First-principles data

ordered Zr0.5Ti0.5Te2 in P2/m, #10 | r2SCAN+D4 | density 6.08 g/cm³ | energy above competing phases 15 meV/atom | states at Fermi level 0.32 per eV per atom